DFT (r2SCAN) predicts that La2MnPt4Ga3 (P-4m2) has a magnitude of the Mn spin magnetic moment with spin-orbit coupling of 3.97 μ_B.